Relaxed structures from a DFT study of P on Zn's site in MgZn7Se8 (F-43m)

They can include metastable forms and reference structures, such as a clean host or a free molecule. Learned potentials proposed many of the starting structures, and made any amorphous part.

A periodic cell (Mg4PSe32Zn27, charge +3), relaxed in r2SCAN:
64
Lattice="0 11.4043 0 -11.4043 0 0 0 0 11.4043" pbc="T T T"
Zn -2.831 2.826 0.012
Zn -8.578 8.573 0.011
Zn -5.689 11.393 0.005
Se -4.276 1.446 1.443
Se -7.162 4.243 1.421
Se -1.444 4.28 1.439
Se -9.963 7.13 1.437
Se -4.234 7.171 1.425
Se -7.125 9.959 1.441
Se -1.451 9.953 1.447
Se -9.946 1.458 1.459
Zn -2.828 0.008 2.823
Zn -5.816 2.787 2.779
Zn -0.015 2.83 2.83
Zn -8.628 5.587 2.768
Zn -2.789 5.815 2.782
Zn -11.397 8.576 2.824
Zn -5.591 8.614 2.784
Zn -8.573 11.389 2.831
Se -7.163 1.434 4.234
Se -9.97 4.24 4.234
Se -1.432 7.17 4.23
Se -4.234 9.972 4.229
Se -1.445 1.444 4.269
Se -9.958 9.957 4.268
Se -4.375 4.398 4.38
Se -7.007 7.023 4.381
Zn -8.631 2.772 5.587
Zn -2.791 8.612 5.587
Mg -5.696 0 5.693
Mg -11.403 5.709 5.693
P -5.713 5.69 5.696
Zn -0.009 11.391 5.682
Zn -2.778 2.78 5.817
Zn -8.621 8.622 5.813
Se -7.022 4.381 7.024
Se -4.39 7.014 6.994
Se -9.97 1.432 7.123
Se -1.445 9.958 7.119
Se -4.236 1.43 7.162
Se -1.426 4.243 7.159
Se -9.971 7.168 7.162
Se -7.162 9.975 7.159
Zn -8.578 0.003 8.573
Zn -11.398 2.826 8.573
Zn -5.587 2.771 8.629
Zn -2.781 5.589 8.615
Zn -8.63 5.815 8.625
Zn -5.813 8.623 8.616
Zn -0.018 8.572 8.57
Zn -2.831 11.385 8.57
Se -1.461 1.455 9.942
Se -9.949 9.941 9.94
Se -7.127 1.433 9.965
Se -4.234 4.239 9.967
Se -9.968 4.277 9.964
Se -1.448 7.132 9.952
Se -7.166 7.17 9.966
Se -4.273 9.959 9.955
Mg -11.398 0.005 11.396
Zn -8.576 2.827 11.393
Mg -5.696 5.709 11.397
Zn -0.013 5.715 11.402
Zn -2.828 8.576 11.391

A periodic cell (Mg4PSe32Zn27, charge +1), relaxed in r2SCAN:
64
Lattice="0 11.4043 0 -11.4043 0 0 0 0 11.4043" pbc="T T T"
Mg -11.402 0.002 -0.001
Zn -2.822 2.832 0.018
Mg -5.7 5.704 0.011
Zn -8.573 8.582 0.019
Zn -2.848 8.554 0.029
Se -4.253 1.411 1.429
Se -9.935 1.469 1.438
Se -1.402 4.283 1.411
Se -9.992 7.151 1.429
Se -7.12 10.002 1.411
Se -7.165 4.238 1.452
Se -4.246 7.156 1.477
Se -1.455 9.949 1.467
Zn -5.739 2.789 2.799
Zn -0.011 2.825 2.829
Zn -8.614 5.664 2.799
Zn -2.822 5.705 2.832
Zn -5.697 8.581 2.829
Zn -8.579 11.392 2.829
Zn -0.031 8.549 2.872
Zn -2.854 11.373 2.872
Se -7.165 1.433 4.227
Se -9.971 4.24 4.227
Se -4.234 4.164 4.229
Se -7.239 7.17 4.228
Se -1.417 1.412 4.269
Se -1.48 7.155 4.264
Se -4.249 9.923 4.263
Se -9.993 9.986 4.269
Zn -8.579 2.827 5.62
Zn -11.379 0.025 5.701
Zn -2.803 2.794 5.741
P -5.66 5.744 5.665
Mg -0.003 5.704 5.703
Zn -8.611 8.6 5.74
Zn -2.826 8.577 5.728
Mg -5.701 11.4 5.702
Se -9.945 1.459 7.124
Se -7.068 4.336 7.065
Se -1.399 10.005 7.135
Se -4.226 1.434 7.167
Se -1.456 4.245 7.162
Se -9.968 7.178 7.168
Se -7.16 9.947 7.162
Se -4.219 7.186 7.268
Zn -8.534 0.022 8.547
Zn -11.382 2.87 8.547
Zn -5.614 2.832 8.579
Zn -2.798 5.665 8.623
Zn -8.568 5.79 8.581
Zn -5.74 8.607 8.622
Zn -0.001 8.581 8.583
Zn -2.822 11.403 8.584
Se -1.43 1.478 9.938
Se -9.926 9.974 9.937
Se -7.108 1.457 9.952
Se -4.224 4.239 9.979
Se -9.947 4.296 9.952
Se -1.413 7.143 9.999
Se -7.164 7.181 9.981
Se -4.26 9.99 9.998
Zn -5.684 0.025 11.394
Zn -8.552 2.853 11.379
Zn -11.378 5.719 11.395

A periodic cell (Mg4PSe32Zn27, charge -1), relaxed in r2SCAN:
64
Lattice="0 11.4043 0 -11.4043 0 0 0 0 11.4043" pbc="T T T"
Mg -11.395 0.009 0.013
Zn -2.855 2.852 0.03
Mg -5.685 5.717 0.004
Zn -8.551 8.552 0.03
Zn -2.845 8.558 0.038
Se -4.279 1.419 1.423
Se -9.919 1.48 1.442
Se -1.395 4.295 1.397
Se -9.988 7.126 1.42
Se -7.106 10.008 1.398
Se -7.146 4.258 1.455
Se -4.24 7.164 1.505
Se -1.446 9.958 1.486
Zn -0.014 2.847 2.828
Zn -8.548 11.392 2.832
Zn -2.873 0.004 2.871
Zn -5.731 2.869 2.891
Zn -8.543 5.673 2.884
Zn -2.811 5.694 2.876
Zn -11.399 8.532 2.871
Zn -5.71 8.591 2.876
Se -7.171 1.433 4.241
Se -4.063 4.054 4.181
Se -9.976 4.233 4.236
Se -7.35 7.333 4.18
Se -1.385 1.401 4.277
Se -1.462 7.18 4.275
Se -4.225 9.941 4.275
Se -9.998 10.018 4.276
P -6.162 5.24 5.08
Zn -11.388 0.01 5.725
Mg -5.688 0.008 5.71
Zn -8.554 2.858 5.674
Mg -11.396 5.715 5.711
Zn -2.735 2.81 5.775
Zn -2.885 8.519 5.81
Zn -8.593 8.665 5.773
Se -9.973 1.43 7.142
Se -7.167 4.243 7.128
Se -1.404 9.999 7.146
Se -4.21 1.456 7.183
Se -1.429 4.278 7.211
Se -4.281 7.123 7.159
Se -9.948 7.193 7.183
Se -7.126 9.974 7.208
Zn -8.53 0.03 8.568
Zn -2.82 -0.001 8.589
Zn -11.375 2.872 8.568
Zn -5.647 2.887 8.558
Zn -8.518 5.761 8.565
Zn -2.869 5.805 8.555
Zn -5.599 8.538 8.553
Zn 0 8.584 8.588
Se -7.098 1.464 9.966
Se -1.435 1.484 9.964
Se -9.939 4.304 9.967
Se -4.208 4.266 9.96
Se -7.135 7.199 9.963
Se -1.406 7.156 10.01
Se -9.919 9.969 9.963
Se -4.247 9.998 10.011
Zn -5.673 0.027 11.392
Zn -8.521 2.881 11.394
Zn -11.378 5.728 11.39

A periodic cell (Mg4PSe32Zn27, net moment 1 μB), relaxed in r2SCAN:
64
Lattice="0 11.4043 0 -11.4043 0 0 0 0 11.4043" pbc="T T T"
Mg -0.001 -0.001 0.005
Zn -2.853 2.835 0.023
Mg -5.704 5.7 0.001
Zn -2.859 8.545 0.031
Zn -8.568 8.551 0.023
Se -4.268 1.401 1.433
Se -1.385 4.267 1.399
Se -10.003 7.135 1.433
Se -7.137 10.018 1.399
Se -9.95 1.453 1.467
Se -7.173 4.231 1.452
Se -4.252 7.152 1.477
Se -1.459 9.944 1.468
Zn -5.748 2.787 2.818
Zn -8.617 5.656 2.818
Zn -2.811 5.685 2.812
Zn -5.719 8.593 2.812
Zn -0.009 2.829 2.863
Zn -0.028 8.543 2.873
Zn -8.574 11.394 2.864
Zn -2.86 11.376 2.873
Se -4.176 4.141 4.176
Se -7.262 7.228 4.176
Se -7.183 1.449 4.255
Se -1.423 1.401 4.28
Se -9.955 4.221 4.255
Se -1.477 7.15 4.258
Se -4.253 9.927 4.258
Se -10.003 9.981 4.281
P -5.279 6.124 5.287
Zn -11.378 0.026 5.713
Mg -5.704 0.003 5.707
Zn -2.818 2.789 5.75
Mg -11.401 5.7 5.707
Zn -8.614 8.585 5.75
Zn -2.81 8.593 5.728
Zn -8.518 2.886 5.76
Se -9.964 1.439 7.141
Se -7.08 4.324 7.085
Se -1.389 10.014 7.147
Se -4.25 1.448 7.187
Se -1.453 4.235 7.176
Se -9.956 7.154 7.187
Se -7.168 9.951 7.176
Se -4.172 7.232 7.276
Zn -5.753 2.887 8.521
Zn -8.517 5.651 8.521
Zn -8.562 0.01 8.576
Zn -2.849 0 8.58
Zn -11.393 2.841 8.576
Zn -2.815 5.66 8.628
Zn -5.744 8.589 8.628
Zn 0 8.554 8.58
Se -7.128 1.44 9.972
Se -1.458 1.462 9.959
Se -4.249 4.219 9.963
Se -9.964 4.275 9.972
Se -1.417 7.135 10.009
Se -7.185 7.155 9.963
Se -9.942 9.946 9.959
Se -4.268 9.987 10.009
Zn -5.701 0.029 11.388
Zn -8.573 2.83 11.397
Zn -11.375 5.703 11.388

A periodic cell (Mg4PSe32Zn27, charge +2, net moment 1 μB), relaxed in r2SCAN:
64
Lattice="0 11.4043 0 -11.4043 0 0 0 0 11.4043" pbc="T T T"
Zn -2.832 2.825 0.011
Mg -5.7 5.705 -0.001
Zn -8.58 8.571 0.01
Zn -2.836 8.568 -0.001
Se -4.276 1.433 1.434
Se -7.167 4.237 1.433
Se -1.431 4.28 1.427
Se -9.971 7.127 1.435
Se -4.239 7.165 1.445
Se -7.124 9.972 1.426
Se -1.452 9.952 1.445
Se -9.945 1.459 1.453
Zn -5.778 2.803 2.803
Zn -0.016 2.828 2.83
Zn -8.601 5.625 2.802
Zn -2.814 5.761 2.812
Zn -5.643 8.59 2.812
Zn -0.008 8.566 2.829
Zn -8.575 11.388 2.83
Zn -2.838 11.396 2.829
Se -7.167 1.435 4.231
Se -9.969 4.236 4.231
Se -1.449 7.165 4.236
Se -4.239 9.955 4.236
Se -1.441 1.432 4.269
Se -4.297 4.276 4.294
Se -7.129 7.107 4.295
Se -9.971 9.962 4.268
Zn -8.6 2.803 5.61
Zn -2.814 8.59 5.639
P -5.696 5.709 5.694
Mg -0.001 5.706 5.697
Mg -5.698 11.403 5.696
Zn 0 11.402 5.681
Zn -2.806 2.801 5.774
Zn -8.603 8.598 5.774
Se -9.964 1.439 7.115
Se -7.063 4.34 7.059
Se -4.297 7.107 7.126
Se -1.43 9.973 7.119
Se -4.233 1.434 7.166
Se -1.44 4.24 7.16
Se -9.969 7.17 7.166
Se -7.163 9.963 7.159
Zn -8.571 0.004 8.56
Zn -11.398 2.832 8.561
Zn -5.614 2.804 8.597
Zn -2.806 5.625 8.599
Zn -8.599 5.789 8.597
Zn -5.778 8.598 8.6
Zn -0.018 8.572 8.573
Zn -2.832 11.385 8.573
Se -1.455 1.457 9.94
Se -9.947 9.949 9.94
Se -7.124 1.438 9.956
Se -4.234 4.236 9.967
Se -9.965 4.279 9.956
Se -1.44 7.129 9.966
Se -7.168 7.17 9.966
Se -4.274 9.964 9.966
Mg -11.399 0.005 11.396
Zn -5.691 -0.001 11.397
Zn -8.571 2.832 11.388
Zn 0 5.713 11.396

A periodic cell (Mg4PSe32Zn27, charge +3), relaxed in r2SCAN:
64
Lattice="0 11.4043 0 -11.4043 0 0 0 0 11.4043" pbc="T T T"
Se -4.297 1.426 1.424
Se -9.979 7.168 1.414
Se -1.456 9.93 1.438
Se -7.147 9.999 1.419
Se -7.152 4.25 1.453
Se -1.303 4.173 1.528
Se -4.215 7.144 1.456
Se -10.043 1.587 1.573
Zn -8.499 5.787 2.73
Zn -2.931 11.312 2.731
Zn -5.701 2.861 2.842
Zn -5.707 8.54 2.832
Zn -0.029 8.551 2.839
P -0.02 2.846 2.852
Zn -2.913 5.774 2.97
Zn -8.491 11.311 2.975
Se -10.045 4.125 4.114
Se -7.153 1.473 4.23
Se -1.316 1.535 4.171
Se -4.233 9.946 4.24
Se -4.297 4.278 4.276
Se -7.15 7.113 4.272
Se -1.455 7.186 4.252
Se -9.989 9.941 4.275
Mg -5.692 -0.001 5.702
Zn -5.715 5.722 5.718
Mg -0.052 5.731 5.719
Zn -8.534 8.545 5.73
Zn -2.874 8.55 5.727
Zn -8.489 2.728 5.798
Zn -2.932 2.973 5.798
Zn -11.285 11.316 5.791
Se -7.146 4.284 7.107
Se -9.94 7.146 7.14
Se -4.287 7.131 7.13
Se -1.429 9.985 7.121
Se -9.989 1.427 7.164
Se -4.235 1.461 7.162
Se -1.455 4.265 7.177
Se -7.154 9.954 7.152
Zn -8.533 5.734 8.541
Zn -5.711 8.56 8.546
Zn -5.708 2.87 8.566
Zn -0.028 2.864 8.556
Zn -2.868 5.727 8.559
Zn -11.382 8.544 8.56
Zn -8.535 11.376 8.561
Zn -2.873 11.379 8.555
Se -1.456 1.452 9.919
Se -9.98 4.288 9.939
Se -7.153 7.168 9.937
Se -7.15 1.429 9.993
Se -4.216 4.248 9.959
Se -1.422 7.113 9.993
Se -9.942 9.966 9.959
Se -4.287 9.976 9.976
Zn -2.919 2.732 11.327
Zn -8.497 2.973 11.318
Zn -11.29 5.772 11.335
Mg -5.689 5.719 11.387
Zn -2.869 8.546 11.381
Zn -8.533 8.566 11.371
Zn -5.716 11.388 11.385
Mg -0.054 11.386 11.374

A periodic cell (Mg4PSe32Zn27, charge +1), relaxed in r2SCAN:
64
Lattice="0 11.4043 0 -11.4043 0 0 0 0 11.4043" pbc="T T T"
Se -1.598 4.377 1.328
Se -4.289 1.416 1.412
Se -9.99 7.103 1.421
Se -4.26 7.197 1.433
Se -1.439 9.923 1.439
Se -7.123 9.961 1.396
Se -9.869 1.378 1.483
Se -7.15 4.228 1.459
P -11.36 2.876 2.813
Zn -8.519 5.718 2.816
Zn -0.006 8.524 2.845
Zn -5.69 8.579 2.837
Zn -2.855 11.374 2.771
Zn -5.7 2.831 2.856
Zn -2.934 5.756 2.873
Zn -8.481 11.302 2.91
Se -7.145 1.437 4.249
Se -1.357 1.451 4.242
Se -1.464 7.149 4.233
Se -4.21 9.966 4.227
Se -9.881 4.211 4.305
Se -4.295 4.278 4.279
Se -7.115 7.133 4.261
Se -9.969 9.935 4.279
Zn -2.861 2.914 5.725
Zn -5.712 5.713 5.714
Mg -0.016 5.717 5.713
Zn -8.53 8.527 5.72
Zn -2.837 8.563 5.688
Zn -11.323 11.366 5.733
Mg -5.673 11.393 5.705
Zn -8.497 2.769 5.775
Se -4.208 1.459 7.138
Se -7.131 4.278 7.13
Se -4.271 7.15 7.101
Se -1.408 9.992 7.102
Se -9.972 1.413 7.164
Se -1.443 4.249 7.174
Se -9.926 7.14 7.16
Se -7.141 9.938 7.152
Zn -2.827 -0.001 8.538
Zn -5.692 2.847 8.524
Zn -2.864 5.728 8.531
Zn -11.381 8.558 8.525
Zn -0.01 2.843 8.578
Zn -8.561 5.681 8.581
Zn -5.701 8.539 8.552
Zn -8.526 11.373 8.559
Se -4.26 4.256 9.903
Se -7.164 7.154 9.939
Se -1.426 7.155 9.936
Se -9.933 9.937 9.94
Se -4.267 9.987 9.944
Se -7.113 1.421 9.963
Se -1.463 1.458 9.955
Se -9.993 4.264 10
Zn -2.922 2.829 11.35
Zn -8.516 2.863 11.374
Mg -5.7 5.702 11.394
Zn -0.032 5.725 11.371
Zn -8.563 8.523 11.396
Zn -2.854 8.56 11.368
Zn -5.697 11.382 11.379
Mg -0.007 11.381 11.378

A periodic cell (Mg4PSe32Zn27, charge -1), relaxed in r2SCAN with forces of up to 0.16 eV/Å left:
64
Lattice="0 11.4043 0 -11.4043 0 0 0 0 11.4043" pbc="T T T"
Zn -2.832 2.945 0.009
Zn -0.123 5.691 0.012
Se -9.83 1.325 1.427
Se -4.32 1.468 1.374
Se -7.2 4.257 1.446
Se -1.439 4.281 1.42
Se -10.023 7.132 1.399
Se -4.268 7.168 1.434
Se -7.066 9.925 1.35
Se -1.508 9.963 1.447
Zn -5.732 2.859 2.844
Zn -8.597 5.721 2.817
Zn -2.831 5.689 2.76
Zn -5.737 8.499 2.84
Zn -0.037 8.563 2.832
Zn -8.425 11.295 2.811
Zn -3.008 11.371 2.794
P -11.059 2.301 3.402
Se -7.152 1.455 4.247
Se -4.318 4.325 4.238
Se -1.489 7.177 4.219
Se -9.915 9.938 4.214
Se -4.316 9.884 4.234
Se -7.175 7.122 4.275
Se -9.825 4.279 4.378
Se -1.798 1.231 4.463
Zn -10.817 0.626 5.07
Mg -5.692 -0.001 5.702
Zn -3 2.899 5.734
Zn -5.695 5.745 5.678
Mg -0.045 5.721 5.687
Zn -8.583 8.537 5.732
Zn -2.795 8.639 5.739
Zn -8.424 2.892 5.812
Se -1.342 10.058 7.049
Se -1.507 4.253 7.141
Se -4.277 7.174 7.1
Se -9.916 1.487 7.162
Se -4.315 1.466 7.221
Se -7.065 4.353 7.183
Se -9.988 7.162 7.173
Se -7.188 9.956 7.153
Zn -0.036 2.866 8.539
Zn -2.887 5.733 8.542
Zn -5.714 8.574 8.535
Zn -0.099 8.606 8.502
Zn -2.796 11.367 8.47
Zn -5.738 2.858 8.606
Zn -8.592 5.718 8.568
Zn -8.585 11.377 8.569
Se -1.489 1.484 9.928
Se -4.27 4.27 9.936
Se -7.178 7.181 9.926
Se -9.989 9.938 9.945
Se -4.278 10.007 9.935
Se -7.177 1.427 9.986
Se -10.026 4.301 9.976
Se -1.457 7.154 9.951
Zn -5.697 0.025 11.362
Mg -0.048 0.017 11.387
Zn -8.599 2.886 11.388
Mg -5.732 5.715 11.392
Zn -8.591 8.544 11.386
Zn -2.888 8.562 11.373

A periodic cell (Mg4PSe32Zn27, atomic moments summing to 0.5 μB), relaxed in r2SCAN:
64
Lattice="0 11.4043 0 -11.4043 0 0 0 0 11.4043" pbc="T T T"
Zn -8.587 8.523 0.005
Zn -5.716 11.375 0.004
Mg -0.021 11.395 0.017
Se -1.645 4.404 1.292
Se -9.784 1.358 1.433
Se -4.293 1.391 1.426
Se -10 7.095 1.43
Se -4.28 7.204 1.444
Se -7.144 9.951 1.419
Se -7.136 4.235 1.457
Se -1.464 9.94 1.477
P -10.946 3.265 2.425
Zn -8.486 5.744 2.832
Zn -2.815 0.031 2.905
Zn -5.693 2.823 2.857
Zn -2.954 5.737 2.867
Zn -0.018 8.527 2.854
Zn -5.693 8.589 2.855
Zn -8.501 11.297 2.948
Se -1.374 1.474 4.223
Se -1.475 7.128 4.238
Se -4.217 9.94 4.25
Se -7.136 1.425 4.27
Se -9.783 4.264 4.326
Se -4.295 4.257 4.294
Se -7.099 7.154 4.284
Se -10.005 9.943 4.305
Zn -0.065 0.032 5.666
Zn -2.818 2.787 5.667
Zn -5.719 5.677 5.711
Mg -0.021 5.673 5.698
Zn -8.563 8.528 5.724
Zn -2.855 8.526 5.713
Mg -5.672 11.369 5.727
Zn -8.503 2.75 5.797
Se -7.14 4.268 7.148
Se -4.292 7.114 7.124
Se -1.433 9.979 7.11
Se -10.001 1.39 7.152
Se -4.22 1.44 7.161
Se -1.459 4.212 7.154
Se -9.958 7.133 7.159
Se -7.169 9.929 7.169
Zn -5.697 2.829 8.519
Zn -2.849 5.686 8.527
Zn -0.006 8.565 8.521
Zn -0.02 2.828 8.567
Zn -8.583 5.681 8.573
Zn -5.72 8.527 8.561
Zn -8.566 11.375 8.568
Zn -2.853 11.373 8.563
Se -7.106 1.405 9.948
Se -4.28 4.246 9.895
Se -7.188 7.148 9.947
Se -1.439 7.155 9.93
Se -1.479 1.448 9.966
Se -9.997 4.252 9.995
Se -9.963 9.934 9.957
Se -4.29 9.962 9.975
Zn -2.95 2.827 11.361
Zn -8.492 2.854 11.362
Mg -5.696 5.705 11.391
Zn -0.051 5.713 11.371
Zn -2.844 8.559 11.401

A periodic cell (Mg4PSe32Zn27, charge +2, atomic moments summing to 0.7 μB), relaxed in r2SCAN with forces of up to 0.12 eV/Å left:
64
Lattice="0 11.4043 0 -11.4043 0 0 0 0 11.4043" pbc="T T T"
Se -4.285 1.422 1.406
Se -1.46 4.306 1.393
Se -9.98 7.132 1.415
Se -4.239 7.175 1.446
Se -1.45 9.931 1.445
Se -7.15 9.992 1.414
Se -9.96 1.49 1.546
Se -7.141 4.238 1.462
Zn -5.683 2.843 2.846
Zn -8.513 5.743 2.773
Zn -0.018 8.53 2.84
Zn -5.709 8.565 2.833
Zn -2.888 11.357 2.758
P -11.4 2.846 2.852
Zn -2.907 5.754 2.896
Zn -8.499 11.32 2.96
Se -7.137 1.456 4.239
Se -1.345 1.464 4.232
Se -9.957 4.157 4.208
Se -1.46 7.159 4.237
Se -4.22 9.954 4.23
Se -4.29 4.286 4.273
Se -7.137 7.119 4.264
Se -9.985 9.933 4.28
Zn -2.888 2.942 5.744
Zn -5.713 5.716 5.714
Mg -0.034 5.718 5.712
Zn -8.533 8.535 5.725
Zn -2.854 8.548 5.702
Mg -5.678 11.395 5.707
Zn -8.499 2.741 5.776
Zn -11.307 11.344 5.757
Se -4.219 1.468 7.146
Se -7.146 4.279 7.108
Se -9.94 7.146 7.144
Se -4.28 7.137 7.114
Se -1.422 9.988 7.109
Se -9.98 1.417 7.165
Se -1.45 4.253 7.171
Se -7.151 9.946 7.153
Zn -5.71 2.857 8.539
Zn -8.543 5.719 8.55
Zn -2.866 5.726 8.54
Zn -5.706 8.549 8.546
Zn -11.382 8.557 8.54
Zn -2.856 11.392 8.548
Zn -0.021 2.849 8.567
Zn -8.53 11.375 8.564
Se -1.465 1.455 9.941
Se -4.241 4.25 9.926
Se -7.155 7.162 9.937
Se -7.141 1.433 9.988
Se -9.98 4.28 9.963
Se -1.424 7.137 9.962
Se -9.94 9.955 9.955
Se -4.28 9.98 9.962
Zn -2.903 2.805 11.348
Zn -8.516 2.929 11.363
Zn -11.362 5.747 11.352
Mg -5.693 5.711 11.391
Zn -8.545 8.543 11.38
Zn -2.862 8.557 11.376
Zn -5.71 11.384 11.383
Mg -0.033 11.39 11.384

A periodic cell (Mg4PSe32Zn27, atomic moments summing to 0.5 μB), relaxed in r2SCAN:
64
Lattice="0 11.4043 0 -11.4043 0 0 0 0 11.4043" pbc="T T T"
Zn -8.514 2.853 -0.001
Zn -8.586 8.535 0.008
Mg -11.397 11.397 0.017
Zn -5.716 11.386 0.001
Se -9.74 1.273 1.425
Se -4.291 1.42 1.42
Se -1.631 4.44 1.351
Se -9.987 7.111 1.444
Se -4.276 7.193 1.446
Se -7.11 9.933 1.419
Se -7.144 4.238 1.466
Se -1.459 9.931 1.468
P -0.374 2.441 2.406
Zn -2.906 11.347 2.831
Zn -5.718 2.827 2.865
Zn -8.589 5.638 2.889
Zn -2.93 5.806 2.911
Zn -5.734 8.52 2.862
Zn -0.013 8.527 2.866
Zn -8.432 11.307 2.946
Se -10.004 4.149 4.165
Se -1.484 1.351 4.316
Se -7.136 1.452 4.298
Se -4.298 4.289 4.287
Se -7.152 7.102 4.284
Se -1.461 7.17 4.288
Se -9.966 9.944 4.294
Se -4.271 9.909 4.255
Zn -8.608 2.881 5.671
Zn -2.873 2.906 5.734
Mg -11.357 5.645 5.651
Zn -5.734 5.698 5.729
Zn -8.55 8.518 5.735
Zn -2.868 8.553 5.735
Zn -11.346 11.37 5.742
Mg -5.683 11.387 5.736
Se -9.978 1.429 7.148
Se -7.166 4.271 7.125
Se -4.3 7.133 7.136
Se -1.429 9.991 7.132
Se -4.22 1.459 7.169
Se -1.442 4.252 7.166
Se -9.954 7.124 7.159
Se -7.168 9.935 7.176
Zn -5.735 2.842 8.518
Zn -2.868 5.703 8.536
Zn -0.007 8.528 8.524
Zn -2.833 0.011 8.585
Zn -0.019 2.837 8.576
Zn -8.578 5.681 8.58
Zn -5.726 8.541 8.576
Zn -8.571 11.381 8.571
Se -4.296 4.254 9.89
Se -9.97 9.915 9.932
Se -7.121 1.413 9.961
Se -1.466 1.476 9.991
Se -10 4.261 10.018
Se -1.447 7.139 9.952
Se -7.188 7.153 9.954
Se -4.277 9.979 9.971
Zn -2.932 2.884 11.369
Mg -5.711 5.704 11.4
Zn -0.025 5.739 11.401
Zn -2.858 8.555 11.399

A periodic cell (Mg4PSe32Zn27, atomic moments summing to 0.6 μB), relaxed in r2SCAN:
64
Lattice="0 11.4043 0 -11.4043 0 0 0 0 11.4043" pbc="T T T"
Mg -11.314 0.042 0.039
Zn -8.604 2.757 0.057
Se -1.587 4.313 1.294
Se -4.3 1.399 1.395
Se -7.146 4.211 1.43
Se -9.989 7.084 1.421
Se -4.288 7.202 1.424
Se -1.432 9.929 1.406
Se -7.159 9.961 1.401
Se -10.025 1.543 1.551
Zn -2.855 11.364 2.746
Zn -8.616 0.032 2.756
Zn -8.501 5.69 2.808
Zn -2.932 5.733 2.814
Zn -0.018 8.532 2.834
Zn -5.728 8.581 2.837
Zn -5.724 2.824 2.851
P -0.561 3.498 3.47
Se -7.129 1.375 4.217
Se -1.47 7.131 4.204
Se -4.205 9.941 4.213
Se -9.971 9.953 4.239
Se -1.451 1.404 4.309
Se -4.291 4.258 4.259
Se -7.122 7.131 4.264
Se -9.745 4.226 4.361
Mg -0.027 5.628 5.648
Zn -2.915 2.835 5.745
Zn -5.712 5.686 5.68
Zn -8.58 8.521 5.696
Zn -2.838 8.525 5.675
Mg -5.686 11.345 5.698
Zn -11.313 11.355 5.722
Zn -8.408 2.734 5.762
Se -9.948 1.405 7.142
Se -7.102 4.269 7.144
Se -9.98 7.125 7.131
Se -4.276 7.118 7.1
Se -1.417 9.969 7.089
Se -4.276 1.424 7.18
Se -1.465 4.204 7.165
Se -7.177 9.912 7.151
Zn -8.594 5.674 8.538
Zn -2.857 5.684 8.526
Zn -5.722 8.519 8.538
Zn -0.001 8.528 8.529
Zn -2.851 11.366 8.531
Zn -5.727 2.826 8.575
Zn -0.013 2.82 8.569
Zn -8.545 11.359 8.58
Se -1.45 1.393 9.928
Se -4.254 4.23 9.913
Se -7.183 7.13 9.92
Se -9.959 9.912 9.94
Se -4.286 9.954 9.948
Se -7.141 1.403 9.987
Se -9.979 4.235 9.975
Se -1.432 7.11 9.951
Zn -2.907 2.759 11.308
Zn -11.398 5.677 11.365
Mg -5.708 5.689 11.383
Zn -8.569 8.514 11.387
Zn -2.851 8.542 11.37
Zn -5.727 11.358 11.382

A periodic cell (Mg4PSe32Zn27, charge -1), relaxed in r2SCAN with forces of up to 0.13 eV/Å left:
64
Lattice="0 11.4043 0 -11.4043 0 0 0 0 11.4043" pbc="T T T"
Zn -5.717 0.006 0.029
Mg -0.035 0.046 0.049
Zn -10.843 5.096 0.662
Se -1.832 4.576 1.168
Se -9.802 1.496 1.384
Se -7.137 4.293 1.448
Se -7.2 10.03 1.429
Se -4.318 1.419 1.46
Se -9.935 7.2 1.493
Se -4.33 7.284 1.458
Se -1.493 9.972 1.477
P -11.046 3.412 2.316
Zn -5.748 8.656 2.846
Zn -8.59 0.003 2.927
Zn -2.834 0.043 2.948
Zn -5.72 2.884 2.862
Zn -8.429 5.838 2.881
Zn -3.015 5.771 2.879
Zn -0.056 8.579 2.875
Se -9.816 4.344 4.236
Se -1.515 7.166 4.248
Se -1.441 1.438 4.304
Se -7.181 1.48 4.265
Se -4.323 4.288 4.326
Se -7.086 7.228 4.338
Se -10.037 10.006 4.312
Se -4.276 9.975 4.264
Mg -5.724 0.016 5.726
Zn -0.134 0.029 5.716
Zn -8.593 2.821 5.742
Zn -2.827 2.805 5.693
Zn -5.711 5.732 5.738
Mg -0.04 5.688 5.683
Zn -8.611 8.582 5.73
Zn -2.894 8.575 5.722
Se -10.038 1.432 7.146
Se -7.192 4.315 7.108
Se -4.266 1.477 7.165
Se -1.49 4.266 7.175
Se -10.004 7.18 7.155
Se -4.299 7.156 7.157
Se -7.208 9.975 7.176
Se -1.484 9.991 7.157
Zn -5.744 2.887 8.484
Zn -8.592 5.758 8.55
Zn -8.604 0.021 8.574
Zn -2.894 0.019 8.578
Zn -0.048 2.878 8.575
Zn -2.814 5.796 8.614
Zn -0.11 8.54 8.588
Zn -5.732 8.59 8.56
Se -7.075 1.406 9.922
Se -4.327 4.279 9.856
Se -7.194 7.197 9.945
Se -1.508 1.494 9.98
Se -9.937 4.264 9.956
Se -1.379 7.119 10.025
Se -10.007 9.981 9.951
Se -4.303 9.994 10
Zn -8.428 2.871 11.299
Zn -3.009 2.862 11.372
Mg -5.682 5.75 11.39
Zn -2.814 8.528 11.353
Zn -8.599 8.592 11.381
